Calculated properties

At the DFT-r2SCAN level, RhBaAsF (P4/nmm) (remark: metallic, and in good metals electrons carry most of the heat) shows a bulk over shear modulus of 2.11, a longitudinal sound speed of 4.19 km/s, a transverse sound speed of 2.26 km/s, a mean sound speed of 2.52 km/s, a Debye temperature of 273 K and a minimum lattice thermal conductivity of 0.64 W/(m K).
At the DFT-r2SCAN level, CuIrS4 (P21/c) (remark: metallic, and in good metals electrons carry most of the heat) shows a bulk over shear modulus of 1.82, a longitudinal sound speed of 5.61 km/s, a transverse sound speed of 3.16 km/s, a mean sound speed of 3.51 km/s, a Debye temperature of 417 K and a minimum lattice thermal conductivity of 1.1 W/(m K).